Simulation summary

DFT-PBE predicts that a slab model of the (110) surface of InP (film thickness ~8 Å) has an electron affinity (EA) of 4.0 eV. DFT-PBEsol gives the (001) surface of FeB-type YNi (Pnma) (8.1 Å film) an avg. NN distance r_NN of 2.571 Å, a geometric slab thickness excluding atomic radii of 6.817 Å and a shortest interatomic distance of 2.398 Å. DFT-PBEsol predicts that a substitutional Ga impurity at the Mg site (GaMg) (site 1 of 2) in Mg2SnSiN4 (I-4, #82) (1-in-8 replacement) has a substitution energy E_sub of 2.0 eV. PBE+D3 gives the (11-20) surface of Al5PAs4 (R3m) (4.0 Å film) (remark: doubtful: it includes the strain energy of another functional's geometry) a specific surface energy of 0.8 J/m2. DFT-r2SCAN gives a nanosheet of Ta3CrTe3Se5 an electronic DOS in a window of about ±0.4 eV centered on the Fermi energy of 0.312 states/eV per atom, a spin polarisation near the Fermi level of 15.88 % and a maximum local spin moment of 2.127 μB. SCAN gives Ta2NbSi6 (C222, #21) an electronic DOS in a window of about ±0.4 eV centered on the Fermi energy of 0.296 states/eV per atom. DFT-PBE gives Mg2CdCu3O6 (Cm, #8) a calculated band gap of 0.0 eV. DFT-PBE predicts that the (11-20) surface of In2GaAlN4 (P3m1) (6.7 Å film) has a specific surface energy of 1.2 J/m2. AM05 predicts that YSc2N3(110) (I4/mmm, #139) (6.9 Å thick) has a valence band maximum below the vacuum level of 2.9 eV. DFT (LDA) gives a neutral S vacancy (VS) (site 2 of 3) in TiSnS3Se (P3m1, #156) (24-atom cell, μ_i = μ_i(pure element)) (remark: doubtful: it includes the strain energy of another functional's geometry) a formation energy E_f of 3.0 eV. SevenNet-0 (machine-learned potential) predicts that ZnCdSe2O6 (P2_1/c, #14) has a transverse elastic wave velocity in the polycrystal of 2.144 km s⁻¹ and a θ_D from elastic constants of 303.5 K. Experimentally, PtAl (P213) has a density of 12.8 g/cm³ (X-ray). DFT-PBE predicts that PtAl (P4/mmm, #123) has a unit-cell edge length a of 3.224 Å, a c-axis lattice parameter of 2.840 Å, a crystallographic density D_x of 12.49 g/cc, an avg. NN distance r_NN of 2.686 Å and a shortest interatomic distance of 2.686 Å. DFT-PBE predicts that In2GaPSb2 (Imm2, #44) has a unit-cell edge length a of 4.410 Å, a lattice parameter b of 13.34 Å, a c-axis lattice parameter of 6.250 Å, a crystallographic density D_x of 5.181 g/cc, an avg. NN distance r_NN of 2.600 Å and a shortest interatomic distance of 2.530 Å. In experiments on BiFeO3 (perovskite), the saturation moment per atom is 0.01 μB (in a saturating field, 5 K, weak ferromagnetism of canted antiferromagnet, epitaxial film, SQUID magnetometry). DFT-PBE predicts that rhombohedral BiFeO3 (remark: not the ground state) has a magnetic moment per atom of 0.8 μ_B/atom. DFT-r2SCAN predicts that Nb2C (P-3m1, #164) (with -1% equibiaxial strain applied parallel to (0001)) has an electronic DOS in a window of about ±0.4 eV centered on the Fermi energy of 0.389 states/eV per atom. SCAN predicts that TaSSe (P6_3mc, #186) has an electronic DOS in a window of about ±0.2 eV centered on the Fermi energy of 0.731 states/eV per atom. DFT-PBE predicts that a slab model of the (110) surface of Ta (thickness ~14 Å, W replacing the outermost Ta atoms) has a calculated band gap of 0.0 eV. HSE06@PBE gives the (001) surface of WSBr (F-43m) (10.1 Å film) an electron affinity (EA) of 3.4 eV. GFN1-xTB (tight binding) gives a substitutional Ga impurity at the Sn site (GaSn) in SnSi5Ge6 (C2, #5) (1-in-4 replacement) a calculated largest energy gap near the Fermi level of 0.349 eV and a calculated HOMO-LUMO energy gap ΔE_HL of 0.000 eV. PBE+D3(BJ) predicts that a sheet of Bi2Te2Se (R-3m) (1 layer) has a valence band maximum below the vacuum level of 5.4 eV. SevenNet-l3i5 (machine-learned potential) gives a substitutional Zr impurity at the Ti site (ZrTi) in cubic SrTiO3 (Pm-3m, #221) (1-in-7 replacement) a substitution energy E_sub of -0.1 eV. PET-OMat-S (machine-learned potential) predicts that AuCuSn2 (P3m1, #156) has a stiffness matrix element C44 of 29.23 GPa and a Hill-averaged Poisson ratio of 0.349. Experimentally, bulk NiAs (niccolite, P63/mmc) has a band gap of 0 eV (metallic, no gap). DFT-r2SCAN predicts that the (10-10) surface of niccolite (NiAs) (6.2 Å thick) has a calculated band gap of 0.0 eV. r2SCAN+SOC predicts that Ta2NbGe6(001) (C222, #21) (6.8 Å thick) has a calculated band gap of 0.0 eV.